Ag4Au7Pd (P-1), neutral palladium antisite on the silver site (PdAg) (next to 3 Ag, 8 Au and 1 Pd), cell size N_atoms = 24; WC; density of states within about 0.4 eV of the Fermi energy: 0.297 states/eV per atom
B2 nickel monoaluminide (Pm-3m); DFT-HSE06; density of states within about 0.4 eV of the Fermi energy: 0.286 states/eV per atom
FeIn2Ti6 (P-62m), tungsten substituting for titanium (WTi) (13-fold site), site fraction 1/18; DFT-r2SCAN; a-axis length: 7.631 Å; cell parameter along the c axis: 3.115 Å; mean distance between the dopant and its 13 nearest neighbours: 2.981 Å; relative variation of the volume per atom: -0.660 %
SbTe (P-3m1), manganese substituting for antimony (MnSb) (site 1 of 3), site fraction 1/18; rVV10 (remark: doubtful: the moment doesn't fit the electron count, so bands are partly filled on this k-mesh); total spin moment ms of the cell: 4.222 μ_B; largest on-site spin moment: 4.015 μ_B
ordered Hg0.25Zn0.75Se (P3m1); PET-OMAD-S (machine-learned potential); lowest optical-branch frequency at the BZ center (negative for an imaginary mode): 24.99 cm-1
Ag6ZnGa5 (C2/m), (010) surface, 13.1 Å film; GAM; density of states within about 0.2 eV of the Fermi energy: 0.343 states/eV per atom
(11-20) Cl6InRbSn surface (P312), slab thickness = 7.0 Å; optB88-vdW (remark: doubtful: it includes the strain energy of another functional's geometry); γ_surf: 0.19 J m⁻²
Cd6SSeTe4 (P3m1), neutral Se-on-Te antisite (site 1 of 4), 36-atom cell; DFT-r2SCAN; mean outward NN displacement Δr around the defect: -0.139 Å; max. displacement of host atoms: 0.142 Å
RbBS3 (P21/c), (001) surface, 8.4 Å film; DFT-HSE06; electron affinity χ: 1.93 eV
Co3Ru3Ta2 (P4mm); DFT-r2SCAN; a-axis length: 3.755 Å; cell parameter along the c axis: 7.462 Å
FeIr2Ni (I-4m2); SevenNet-l3i5 (machine-learned potential); formation energy per atom: 0.00 eV atom⁻¹
Sc2SbAsS6 (Pm); r2SCAN+D3(BJ); directionally averaged hole effective mass (harmonic mean): 0.760 m_e; shear modulus (VRH average): 20.15 GPa; Hill Young's modulus EH: 51.05 GPa; excess enthalpy over a mechanical mixture of P21/m ScSbS3 and P21/m ScAsS3: 6.315 meV/atom; Hill-averaged Poisson ratio: 0.267